Q: What does r2SCAN+rVV10//rev-vdW-DF2 give for the reaction SiCl3CH3* → SiCl2CH3* + Cl* on Si-terminated C54-TiSi2(111) (remark: the same calculation in rev-vdW-DF2 missed its lab check)?
A: The activation barrier relative to the adsorbed reactant is 0.84 eV and the transition-state level on the energy profile, with the gas-phase reactant as zero is 0.44 eV.

Task: estimate the r2SCAN+rVV10 result for an M-phase (P21/c) ZrO$_2$ (-101) film with 5 layers of metal ions and vacuum on both sides (bare surfaces) (remark: not checked against measurements).
Answer: mean nearest-neighbor cation–anion distance in cation layer 1 from the surface (two-face average) 2.043 Å, mean nearest-neighbor cation–anion distance in cation layer 2 from the surface (two-face average) 2.138 Å and mean nearest-neighbor cation–anion distance in cation layer 3 from the surface (two-face average) 2.175 Å

Q: What does scalar-relativistic MP2 give for a neutral Ne atom interacting with a neutral I atom in vacuum (pair energy minus the sum of the isolated-atom energies, lowest state found) (remark: not checked against measurements)?
A: The V(r = 1.1 Å) is 57.83 eV, the V(r = 1.2 Å) is 37.51 eV, the V(r = 1.3 Å) is 25.02 eV, the V(r = 1.4 Å) is 17.15 eV, the V(r = 1.5 Å) is 12.02 eV and the V(r = 1.6 Å) is 8.538 eV.

Task: estimate the r2SCAN meta-GGA result for RhTe (P6$_3$/mmc, no. 194) (remark: not checked against measurements).
Answer: λ 0.658, a-axis transport EPC constant 0.656, λ$_{tr}$ along the c axis 0.875 and logarithmic average phonon frequency ω$_{log}$ 11.5 meV

Q: What does ωB97M-V//ωB97X-D3(BJ) give for the gas-phase ion-pair formation e⁻ + SiEt(OMe) → SiEt⁺ + OCH3⁻ + e⁻ (remark: not checked against measurements)?
A: The thermochemical threshold E$_{th}$(0 K) is 9.82 eV.

Task: estimate the rev-vdW-DF2 result for Ru(chd)(CO)3 adsorbed on Ru(0001) precovered with 7.5 H per nm² (1.59 nm² cell, chd: 1,3-cyclohexadiene).
Answer: total net Bader charge summed over the adsorbate atoms -1.34 e, ΔΦ (after minus before adsorption) -0.72 eV and highest-frequency harmonic mode of the adsorbate 3101 cm-1

Task: estimate the HISS + one-dimensional multiphonon theory with HSE06 coupling result for interstitial Au in beta-Si3N4 (P63/m) (net spin 1 μB at charge -2 and 0 μB at charge -3) (remark: one charge is never the lowest (negative U); the repulsion is overstated; depends on where the coupling is taken; such values missed their lab check badly, and real capture can be far faster).
Answer: direct non-radiative multiphonon capture cross-section for electrons at 300 K, defect initially in charge state -2 9.6e-20 cm²

Q: What does transition-state theory on r2SCAN+rVV10 give for the reaction N2H4(g) → N2H3* + H* (dissociative adsorption; N2H3 goes to the Ga adatom and H to the N rest atom) at an adatom and the nearest rest atom (bare Ga and bare N) on clean GaN(000-1)-(2×2) surface with Ga adatoms (cell cross-section 1.05 nm² parallel to the surface) (remark: this method missed its lab check on barriers)?
A: The log10 k (s⁻¹) for barrier crossing from the adsorbed state, 700 °C is 11.3, the log10 k (s⁻¹) for barrier crossing from the adsorbed state, 900 °C is 11.6 and the log10 k (s⁻¹) for barrier crossing from the adsorbed state, 1100 °C is 11.8.

Q: What does r2SCAN meta-GGA give for a substitutional nitrogen atom in Ge-I (remark: this charge state isn't settled)?
A: The net atomic charge of N from Bader analysis, defect charge state -1 is -1.27 e.

Q: What does LAK on r2SCAN geometries give for an O atom (neighbours Ga at 1.83 Å (which has 4 O), Zn at 1.92 Å (3 O), Zn at 1.97 Å (3 O); 3.11 Å from the defect) at an O vacancy (charge +1; the missing O was bonded to 3 In and 1 Zn; nearest metals Zn at 1.9 Å, In at 2.0 Å, In at 2.4 Å, In at 2.7 Å and Zn at 3.5 Å) in amorphous phase of In-Ga-Zn-O with 2:1:1 cation stoichiometry (remark: not checked against measurements; a learned potential made the glass; this form is never the stable one in HSE06)?
A: The ¹⁷O isotropic hyperfine coupling constant is -40.4 MHz, the principal value of A(¹⁷O) with the smallest magnitude is -31.4 MHz, the ¹⁷O hyperfine coupling A$_{yy}$ (intermediate-magnitude principal value) is -31.5 MHz and the principal ¹⁷O HFCC (largest in magnitude) is -58.2 MHz.

Task: estimate the RPBE//PBE0-D3(BJ) result for the gas-phase reaction ZrBr4 → ZrBr3 + Br (remark: not checked against measurements).
Answer: Δ$_r$H(298 K) 383.7 kJ mol⁻¹

Q: What does r2SCAN with semicore states give for a Zn atom (bonded to 4 O at 1.90 to 2.09 Å) in a-InZnO (In:Zn = 1:1) (defect-free quenched configuration #1) (remark: such values missed their lab check; a learned potential made the glass; the sign means little, as η is near 1)?
A: The ⁶⁷Zn NQCC (C_Q) is -31.5 MHz.